{"compound": "PtAlRhO6", "space_group": "P-31c", "method": "r2SCAN", "nearest neighbours (Al–O) [Å]": 1.88, "nearest neighbours (Pt–O) [Å]": 1.98, "nearest neighbours (Rh–O) [Å]": 1.98}
{"compound": "FrHCl2", "space_group": "Immm", "method": "r²SCAN+rVV10", "nearest neighbours (H–Cl) [Å]": 1.55, "nearest neighbours (Fr–Cl) [Å]": 3.57}